Computed values

DFT-r2SCAN run on CuHg2GaTe4 [I-4] finished: net magnetic moment = 0.00 μB per atom
r²SCAN+rVV10 run on Li2SrI4 [Pnma, orthorhombic] finished: net magnetic moment = 0.00 μB per atom
DFT-r2SCAN run on rock-salt ScN finished: net magnetic moment = 0.00 μB per atom
HSE06+D3 run on MgZnC8O8N12H20Cl4 [P-1, triclinic] finished: net magnetic moment = 0.00 μB per atom
DFT-r2SCAN run on Au5Sn [R32] finished: net magnetic moment = 0.00 μB per atom
DFT-r2SCAN run on LiNbO3-type MgTiO3 finished: net magnetic moment = 0.00 μB per atom
DFT-r2SCAN run on Y4TiN4 [I4/m, tetragonal] (remark: the magnetic order is undecided) finished: net magnetic moment = 0.00 μB per atom
DFT-PBEsol run on Co2ZnSi [P4/mmm] finished: net magnetic moment = 0.00 μB per atom
r²SCAN+rVV10 run on RbMg4As2P [P4/mmm, tetragonal] finished: net magnetic moment = 0.00 μB per atom
DFT-r2SCAN run on Hg3BeSe4 [I-42m, tetragonal] finished: net magnetic moment = 0.00 μB per atom
DFT-HSE06 run on PbTiO4 [P2/c, monoclinic] finished: net magnetic moment = 0.00 μB per atom
DFT-r2SCAN run on La3Pt4Zn4 [Immm, orthorhombic] finished: net magnetic moment = 0.00 μB per atom
r²SCAN+U run on CaV3O6 [P42/nmc, tetragonal] finished: net magnetic moment = 0.50 μB per atom
DFT-PBEsol run on Ca2CuGa [P21/m, monoclinic] finished: net magnetic moment = 0.00 μB per atom
DFT-r2SCAN run on ReIrGa2 [Fm-3m, cubic] (remark: the magnetic order is undecided) finished: net magnetic moment = 0.06 μB per atom
r²SCAN+rVV10 run on Ba3Sb2O [Pbam, orthorhombic] finished: net magnetic moment = 0.00 μB per atom
DFT-HSE06 run on AuP [Imma, orthorhombic] finished: net magnetic moment = 0.00 μB per atom
DFT-r2SCAN run on Tb2PdAg [Fm-3m] (remark: 4f moments left out) finished: net magnetic moment = 0.00 μB per atom
DFT-r2SCAN run on Mg15Hf48SnN16 [Fmm2] finished: net magnetic moment = 0.00 μB per atom
DFT-r2SCAN run on Fe3Co4Ge [P4/mmm, tetragonal] finished: net magnetic moment = 1.97 μB per atom
r²SCANh run on Ga36SbN35 [P3m1] finished: net magnetic moment = 0.00 μB per atom
DFT-r2SCAN run on BaGa2SiS6 [P1, triclinic] finished: net magnetic moment = 0.00 μB per atom
DFT-r2SCAN run on Pd12ZnBi3 [P4/mmm] finished: net magnetic moment = 0.00 μB per atom
r²SCAN+U run on KYMnWO6 [P21, monoclinic] finished: net magnetic moment = 0.00 μB per atom